Simulation summary

According to hybrid DFT (HSE06), IrS3Si [R-3, rhombohedral] has a calculated band gap of 1.89 eV.

According to hybrid DFT (HSE06), sodium barium neptunium oxide (NaBa2NpO6) [Fm-3m, cubic] has a calculated band gap of 3.15 eV.

According to DFT (r2SCAN), CrCl [I-4m2] has a calculated band gap of 0.68 eV.

At the r2SCAN+U+rVV10 level, silver iron iodide (Ag2FeI4) [I-42m, tetragonal] shows a calculated band gap of 2.12 eV.

According to r2SCANh, lithium cobalt iron sulfide (LiCo2FeS4) [C2, monoclinic] has a calculated band gap of 1.56 eV.

According to hybrid DFT (HSE06), ordered Ba0.4Sr0.6O [I4/mmm, tetragonal] has a calculated band gap of 3.50 eV.

According to hybrid DFT (HSE06), lithium aluminum sulfide (LiAlS2) [P212121, orthorhombic] has a calculated band gap of 4.91 eV.

At the hybrid DFT (HSE06) level, mercury gold iodide (HgAuI3) [Cc, monoclinic] shows a calculated band gap of 2.52 eV.

At the DFT (r2SCAN) level, La2ZrTiSb2 [P-4m2] shows a calculated band gap of 0.00 eV.

According to r2SCANh, lutetium gold oxide (LuAuO2) [R-3m, rhombohedral] has a calculated band gap of 3.52 eV.

At the hybrid DFT (HSE06) level, lutetium silver gold telluride (Lu2AgAuTe4) [P21, monoclinic] shows a calculated band gap of 1.56 eV.

According to r2SCAN+rVV10, CuI5TeW3 [P-1, triclinic] has a calculated band gap of 1.56 eV.

At the DFT (PBE) level, CaHo5IO12 [P1, triclinic] (remark: 4f levels left out) shows a calculated band gap of 1.79 eV.

At the r2SCAN+rVV10 level, rock salt CsF shows a calculated band gap of 6.09 eV. In the lab, it shows a band gap of 9.9 eV (rocksalt).

According to DFT (r2SCAN), BeCO3 [P42/mbc, tetragonal] has a calculated band gap of 6.59 eV.

At the DD-RSH-CAM with spin-orbit coupling level, CaHI [P4/nmm, tetragonal] shows a calculated band gap of 4.79 eV.